* interfacial Si impurity occupying the Al, Ga or In site in the In<sub>0.5</sub>Al<sub>0.5</sub>As-on-In<sub>0.5</sub>Ga<sub>0.5</sub>As(001) heterostructure, sheet concentration of 1.44×10¹⁴ atoms/cm²: r²SCAN energy relative to the main interface site (in place of Ga, in the interior of In0.5Ga0.5As) 0.08 eV, energy relative to the main interface site (in place of In, in the interior of In0.5Ga0.5As) -0.03 eV, energy relative to the main interface site (in place of In, in the eighth atomic layer of In0.5Ga0.5As) -0.03 eV, energy relative to the main interface site (in place of Ga, in the fourth atomic layer of In0.5Ga0.5As) 0.13 eV, energy relative to the main interface site (in place of In, in the fourth atomic layer of In0.5Ga0.5As) 0.00 eV, energy relative to the main interface site (in place of Ga, in the second atomic layer of In0.5Ga0.5As) 0.17 eV
* film of Co<sub>3</sub>Ta on amorphous SiO<sub>2</sub>: r²SCAN (remark: a learned potential made the glass) effective work function 4.096 eV, work function of the parted electrode 4.256 eV, unrelaxed work of separation 1.171 J/m²